Calculations on the (110) face of AlCo2W (P4/mmm) (d_slab = 7.6 Å) with DFT (PBEsol) yield a work function of 4.8 eV.
With DFT (r2SCAN), we obtain for Cu2Co3 (Cm) a density of states within about 0.4 eV of the Fermi level of 0.749 states/eV per atom, a spin polarisation near the Fermi level of -63.59 % and a largest spin moment on one atom of 1.959 μB.
Calculations on Ga substituting for Pt (site 3 of 3) in PtS (P42/m) (1 in 16) with hybrid DFT (HSE06) yield a calculated widest gap near the Fermi level of 0.953 eV and a calculated gap between filled and empty levels of 0.000 eV. In the lab, undoped PtS (P42/mmc) shows a band gap of 0.64 eV (thermal gap).
With DFT (r2SCAN), we obtain for Ga2Ni4ZrLa (P-6m2) an energy of formation of -0.5 eV/atom.
Calculations on AgZr2Hf (P4/mmm) with HSE12s yield a calculated band gap of 0.0 eV.
With hybrid DFT (HSE06), we obtain for PbGe2Br6 (C2/m) (remark: doubtful) a hole mass (harmonic mean over directions) of 1.044 m_e.
With DFT (r2SCAN), we obtain for P substituting for Se (site 3 of 5) in TiSn4S5Se5 (P3m1) (1 in 15) a calculated gap between filled and empty levels of 0.000 eV.
Calculations on TlHgCsCl6 (P312) with MACE-MPA-0 (machine-learned potential) yield a lowest optical phonon at the zone centre (negative if imaginary) of 21.94 cm⁻¹.
With r2SCAN+rVV10, we obtain for the (001) face of InBa4O (I41/a) (d_slab = 13.5 Å) a surface energy of 0.4 J/m2.
With DFT (r2SCAN), we obtain for V3TiC2P2 (P3m1) a lattice constant a of 3.092 Å, a lattice constant c of 10.99 Å, a density of 5.234 g/cm³, a mean distance to the nearest neighbour of 2.166 Å and a shortest distance between two atoms of 2.071 Å.
With hybrid DFT (HSE06), we obtain for Ta2C (Pnma) an elastic Debye temperature of 465.0 K.
Calculations on the (001) face of Mo2V (I4/mmm) (d_slab = 13.8 Å) with DFT (LDA) yield a density of states within about 0.2 eV of the Fermi level of 1.121 states/eV per atom.
With DFT (PBEsol), we obtain for Re substituting for Nb in Sr2AlNbO6 (Fm-3m) (1 in 4) a net spin moment of the cell of 2 μB.
Calculations on the (100) face of CoRu3Sc4 (I4/mmm) (d_slab = 11.1 Å) with HSE03 yield a calculated band gap of 0.0 eV.
Calculations on the (101) face of MnHf2B2 (P4/mbm) (d_slab = 5.8 Å) with hybrid DFT (HSE06) yield a density of states within about 0.2 eV of the Fermi level of 0.303 states/eV per atom, a spin polarisation near the Fermi level of -7.20 % and a largest spin moment on one atom of 3.892 μB.
Calculations on CoYSi (P4/nmm) with DFT (PBEsol) yield an energy of formation of -0.8 eV/atom.
Calculations on a neutral Ti vacancy (V_Ti) in Al2AgTi (P4/mmm) (32-site supercell) with hybrid DFT (HSE06) yield a density of states within about 0.4 eV of the Fermi level of 0.335 states/eV per atom.
Calculations on ordered Hf0.5Zr0.25Ti0.25O2 (Pm) with DFT (PBEsol) yield a lattice constant a of 5.518 Å, a lattice constant b of 3.283 Å and a lattice constant c of 6.387 Å.
Calculations on the (010) face of GaNa4I5 (C2/m) (d_slab = 9.1 Å) with N12 yield an ionization energy of 5.0 eV.
With DFT (PBEsol), we obtain for Sn4CdTe5 (I4/mmm) an elastic constant C33 of 125.8 GPa, an elastic constant C44 of 13.65 GPa, a Poisson's ratio (Hill average) of 0.271, a longitudinal speed of sound in a polycrystal of 3.509 km/s, a transverse speed of sound in a polycrystal of 1.966 km/s and an elastic Debye temperature of 209.1 K.
Calculations on the (110) face of ZrZn2F8 (C2/m) (d_slab = 11.2 Å) with DFT (r2SCAN) yield an electron affinity of 3.8 eV.
With DFT (r2SCAN), we obtain for ZnAuNi2 (Pmmn) an energy of formation of -0.1 eV/atom.
Calculations on a neutral Zn vacancy (V_Zn) (7-fold site) in Zn6Au3Ca2 (P31m) (33-site supercell) with DFT (PBEsol) yield a density of states within about 0.4 eV of the Fermi level of 0.412 states/eV per atom.
Calculations on In substituting for Al (site 2 of 2) in VFe4Al3 (P4/mmm) (1 in 12) with DFT (PBEsol) (remark: doubtful: the average over energy may be far from the value at the Fermi level itself, and can even change the other way) yield a spin polarisation near the Fermi level of -41.43 %.
Calculations on a neutral Sn vacancy in MgPtSn (F-43m) (24-atom cell) with vdW-DF-C09 (remark: doubtful) yield a density of states within about 0.4 eV of the Fermi level of 0.466 states/eV per atom.
Calculations on ordered NpAs0.25P0.75 (Im-3m) with OFR2 (remark: doubtful: it includes the strain energy of another functional's geometry) yield an energy of formation of -0.6 eV/atom.
With r2SCAN+D3(BJ), we obtain for Br substituting for I (3-fold site) in PtPbBi6I12 (R-3) (1 in 24) a substitution energy of -0.3 eV.
With DFT (PBEsol), we obtain for a neutral Mg vacancy (6-fold site) in Ba6Mg7 (R-3m) (26-atom cell, Mg-rich) a defect formation energy of 1.1 eV.
With rVV10, we obtain for a sheet of Zr2SSe3 (Pmn21) (2 layers) a calculated smallest direct gap of 0.530 eV.
With DFT (PBEsol), we obtain for Sc substituting for Pd (Sc_Pd) in InPd3 (Pm-3m) (substitution level 1/24) a lattice constant a of 3.984 Å, a mean distance from the doped site to its 12 nearest neighbours of 2.825 Å and a change in volume per atom of 1.038 %.
Calculations on a 2D sheet of SrS2O6 with HISS yield a calculated widest gap near the Fermi level of 7.989 eV and a calculated gap between filled and empty levels of 7.989 eV.
Calculations on Mn2VSi (F-43m) with DFT (r2SCAN) yield a density of states within about 0.4 eV of the Fermi level of 0.574 states/eV per atom, a spin polarisation near the Fermi level of 26.37 % and a largest spin moment on one atom of 3.060 μB.